A film, in (010) orientation, of InScYN3 (≈7-Å-thick layer, indices in the ordered crystal's lattice basis) was studied in SCAN, where its theoretical Eg^dir equals 1.763 eV.
Within DFT-PBE, the (110) face of PbBaSO6 in #216 (t_film = 8.8 Å) (remark: doubtful: the cell's symmetry or starting geometry may have kept it from a lower structure) is found to have a surface energy σ of 0.4 J/m2.
Al substituting for Si (14-fold site) in ZrTiGe2Si2 in C2 (1 in 12) was studied in DFT-PBEsol, where its density of electronic states g(E) within roughly 0.4 eV on either side of the Fermi level equals 0.377 states/eV per atom.
Al2GaInP4 in #8 was studied in PET-MAD-S 1.6 (machine-learned potential), where its formation energy equals -0.6 eV atom⁻¹.